BP, doped with 10^20.35 cm⁻³ Be, grown at 1100 °C with anion share 0.45
functional: VASP (PBEsol with hybrid band edges)
log10 of the p-type carrier density in 1/cm³: 19.98
acceptor level measured from the valence-band edge: 0.0792 eV
log10 concentration at the solubility limit (at./cm³): 18.96
supersaturation in energy terms: 0.621 eV

10^16.65 cm⁻³ Zn-doped GaSe from growth at 600 °C and anion share 0.8
functional: VASP (PBEsol with hybrid band edges)
log10 of the p-type carrier density in 1/cm³: 15.15
log10 concentration at the solubility limit (at./cm³): 17.05
supersaturation in energy terms: -0.134 eV

GaSb-based alloy (GaAs fraction: 20%, dopant: Zn, doping level: 10^19/cm³, growth temp.: 650 °C, anion share: 0.3)
functional: VASP (PBEsol)
log10 of the p-type carrier density in 1/cm³: 19.23
acceptor level measured from the valence-band edge: 0.0126 eV
log10 of the compensating charge density in e/cm³: 13.87
log10 concentration at the solubility limit (at./cm³): 20.57
supersaturation in energy terms: -0.654 eV

indium-doped silicon grown at 1050 °C with a dopant concentration of 10^18 cm⁻³
functional: our DFT code (r2SCAN)
log10 of the p-type carrier density in 1/cm³: 17.69
log10 concentration at the solubility limit (at./cm³): 17.96
supersaturation in energy terms: 0.0122 eV

4H-SiC, doped with 10^20.45 cm⁻³ Al, grown at 2200 °C with anion share 1 and 10^−1 bar of hydrogen
functional: HSE06 defect energies in mass action
remark: hydrogen from H2 or its compound with the anion, whichever gives it the lower chemical potential
log10 of the p-type carrier density in 1/cm³: 19.65
log10 concentration at the solubility limit (at./cm³): 20.30
supersaturation in energy terms: 0.151 eV

silicon containing 10^19.1 boron atoms per cm³, grown in a 10^−2.5 bar hydrogen atmosphere at 1060 °C and then heat-treated at 400 °C
functional: VASP (PBEsol with hybrid band edges)
log10 of the p-type carrier density in 1/cm³: 19.10
log10 of the compensating charge density in e/cm³: 12.01
log10 concentration at the solubility limit (at./cm³): 19.71
supersaturation in energy terms: -0.274 eV

10^20.2 cm⁻³ Na-doped SnSe from growth at 500 °C and anion share 0.8
functional: VASP (PBEsol)
log10 of the p-type carrier density in 1/cm³: 20.22
log10 of the compensating charge density in e/cm³: 14.35
supersaturation in energy terms: -0.169 eV

10^15.4 cm⁻³ Mg-doped InP from growth at 600 °C and anion share 0.7
functional: VASP (PBEsol with hybrid band edges)
log10 of the p-type carrier density in 1/cm³: 15.40
acceptor level measured from the valence-band edge: 0.0331 eV
log10 of the compensating charge density in e/cm³: 12.7
supersaturation in energy terms: -0.514 eV

MgTe-based alloy (ZnTe fraction: 48%, dopant: Li, doping level: 10^18/cm³, growth temp.: 500 °C, anion share: 1)
functional: VASP (PBEsol with hybrid band edges)
log10 of the p-type carrier density in 1/cm³: 14.56
log10 of the compensating charge density in e/cm³: 17.64
supersaturation in energy terms: -0.218 eV

GaAs grown in a hydrogen ambient (10^−1 bar, 500 °C, anion share 0.6) with Zn at a doping level of 10^19.5 cm⁻³ and given a post-growth anneal at 400 °C
functional: our DFT code (r2SCAN)
log10 of the p-type carrier density in 1/cm³: 19.50
supersaturation in energy terms: -0.288 eV

GaAs grown in a hydrogen ambient (10^−3.5 bar, 800 °C, anion share 0) with Ge at a doping level of 10^18 cm⁻³ and given a post-growth anneal at 350 °C
functional: our DFT code (r2SCAN)
log10 of the p-type carrier density in 1/cm³: 17.91
acceptor level measured from the valence-band edge: 0.0323 eV
log10 of the compensating charge density in e/cm³: 12.17
supersaturation in energy terms: -0.920 eV

10^19 cm⁻³ Be-doped BAs from growth at 900 °C and anion share 1
functional: VASP (PBEsol with hybrid band edges)
log10 of the p-type carrier density in 1/cm³: 19.00
log10 concentration at the solubility limit (at./cm³): 19.22
supersaturation in energy terms: -0.105 eV

gallium-doped silicon grown at 1200 °C with a dopant concentration of 10^19.6 cm⁻³
functional: HSE (25% exact exchange in Si, 33% in Ge) defect energies with mass action
log10 of the p-type carrier density in 1/cm³: 19.60
log10 concentration at the solubility limit (at./cm³): 20.06
supersaturation in energy terms: -0.250 eV

10^19 cm⁻³ Nb-doped MoTe2 from growth at 700 °C and anion share 0.7
functional: our DFT code (r2SCAN)
log10 of the p-type carrier density in 1/cm³: 18.78
acceptor level measured from the valence-band edge: 0.0649 eV
supersaturation in energy terms: -0.639 eV

BAs with 50% BP, doped with 10^19.2 cm⁻³ Be, grown at 900 °C with anion share 0.5 and 10^−2 bar of hydrogen, annealed at 900 °C
functional: VASP (PBEsol with hybrid band edges)
log10 of the p-type carrier density in 1/cm³: 19.20
acceptor level measured from the valence-band edge: 0.0633 eV
log10 concentration at the solubility limit (at./cm³): 18.79
supersaturation in energy terms: 0.204 eV

WS2, doped with 10^20.6 cm⁻³ Nb, grown at 850 °C with anion share 0.85
functional: HSE06 defect energies with mass action
log10 of the p-type carrier density in 1/cm³: 20.60
supersaturation in energy terms: 0.0697 eV

AlAs-based alloy (GaAs fraction: 30%, dopant: Be, doping level: 10^19.28/cm³, growth temp.: 590 °C, anion share: 0.7)
functional: VASP (PBEsol with hybrid band edges)
log10 of the p-type carrier density in 1/cm³: 18.25
acceptor level measured from the valence-band edge: 0.0543 eV
supersaturation in energy terms: 0.0194 eV

ZnSe-based alloy (ZnTe fraction: 50%, dopant: N, doping level: 10^16.89/cm³, growth temp.: 1000 °C, anion share: 0.31)
functional: VASP (PBEsol with hybrid band edges)
log10 of the p-type carrier density in 1/cm³: 16.85
log10 of the compensating charge density in e/cm³: 15.01
log10 concentration at the solubility limit (at./cm³): 17.19
supersaturation in energy terms: -0.144 eV

CuI-based alloy (CuBr fraction: 40%, dopant: Li, doping level: 10^18/cm³, growth temp.: 350 °C, anion share: 1)
functional: HSE (33% exact exchange) defect energies in mass action
log10 of the p-type carrier density in 1/cm³: 20.51

GaSb, doped with 10^19 cm⁻³ Mg, grown at 650 °C with anion share 0.3
functional: VASP (PBEsol)
log10 of the p-type carrier density in 1/cm³: 19.63
acceptor level measured from the valence-band edge: 0.0102 eV
log10 of the compensating charge density in e/cm³: 14.98
supersaturation in energy terms: -0.227 eV

ZnTe-based alloy (CdTe fraction: 20%, dopant: P, doping level: 10^17/cm³, growth temp.: 800 °C, anion share: 0.65)
functional: VASP (PBEsol with hybrid band edges)
log10 of the p-type carrier density in 1/cm³: 17.07
acceptor level measured from the valence-band edge: 0.0457 eV
log10 of the compensating charge density in e/cm³: 12.95
supersaturation in energy terms: -0.536 eV

CdTe with 50% ZnTe, doped with 10^17.25 cm⁻³ P, grown at 1000 °C with anion share 0 and 10^0 bar of hydrogen, annealed at 400 °C
functional: VASP (PBEsol with hybrid band edges)
log10 of the p-type carrier density in 1/cm³: 17.18
acceptor level measured from the valence-band edge: 0.0472 eV
log10 of the compensating charge density in e/cm³: 16.35
supersaturation in energy terms: -0.980 eV

WS2-based alloy (WSe2 fraction: 50%, dopant: Nb, doping level: 10^20.66/cm³, growth temp.: 650 °C, anion share: 0.7)
functional: VASP (PBEsol with hybrid band edges)
log10 of the p-type carrier density in 1/cm³: 20.66
log10 concentration at the solubility limit (at./cm³): 20.32
supersaturation in energy terms: 0.238 eV

10^17.55 cm⁻³ Ag-doped GaSe from growth at 800 °C and anion share 1
functional: VASP (PBEsol)
log10 of the p-type carrier density in 1/cm³: 5.365
log10 of the compensating charge density in e/cm³: 17.53
supersaturation in energy terms: -0.0877 eV

10^18.63 cm⁻³ Na-doped SnS from growth at 300 °C and anion share 1
functional: our DFT code (r2SCAN)
log10 of the p-type carrier density in 1/cm³: 19.46
supersaturation in energy terms: -0.278 eV

10^17.2 cm⁻³ P-doped CdTe from growth at 1000 °C and anion share 0.1
functional: our DFT code (r2SCAN)
log10 of the p-type carrier density in 1/cm³: 17.49
acceptor level measured from the valence-band edge: 0.0498 eV
supersaturation in energy terms: -1.21 eV

WS2-based alloy (MoS2 fraction: 5%, dopant: Nb, doping level: 10^20.6/cm³, growth temp.: 1100 °C, anion share: 0.87)
functional: VASP (PBEsol with hybrid band edges)
log10 of the p-type carrier density in 1/cm³: 20.60
supersaturation in energy terms: 0.0358 eV

ZnTe, doped with 10^19.25 cm⁻³ As, grown at 1000 °C with anion share 0.5
functional: our DFT code (r2SCAN)
log10 of the p-type carrier density in 1/cm³: 19.26
acceptor level measured from the valence-band edge: 0.0447 eV
log10 of the compensating charge density in e/cm³: 12.85
supersaturation in energy terms: -0.524 eV

CuI, doped with 10^15 cm⁻³ Zn, grown at 200 °C with anion share 1 and 10^−3 bar of hydrogen, annealed at 200 °C
functional: VASP (PBEsol with hybrid band edges)
remark: hydrogen from H2 or its compound with the anion, whichever gives it the lower chemical potential
log10 of the p-type carrier density in 1/cm³: 19.03
log10 of the compensating charge density in e/cm³: 16.09

ZnTe with 10% CdTe, doped with 10^19.12 cm⁻³ P, grown at 1000 °C with anion share 0.42 and 10^0 bar of hydrogen, annealed at 400 °C
functional: our DFT code (r2SCAN)
log10 of the p-type carrier density in 1/cm³: 19.13
acceptor level measured from the valence-band edge: 0.0452 eV
log10 of the compensating charge density in e/cm³: 13.18
supersaturation in energy terms: -0.570 eV

10^19.39 cm⁻³ Zn-doped InAs from growth at 900 °C and anion share 1
functional: VASP (PBEsol with hybrid band edges)
log10 of the p-type carrier density in 1/cm³: 19.27
log10 of the compensating charge density in e/cm³: 18.73
log10 concentration at the solubility limit (at./cm³): 20.21
supersaturation in energy terms: -0.229 eV

GaAs-based alloy (AlAs fraction: 45%, dopant: Zn, doping level: 10^19.7/cm³, growth temp.: 900 °C, anion share: 0.7)
functional: VASP (PBEsol with hybrid band edges)
log10 of the p-type carrier density in 1/cm³: 19.61
acceptor level measured from the valence-band edge: 0.0548 eV
supersaturation in energy terms: -0.0972 eV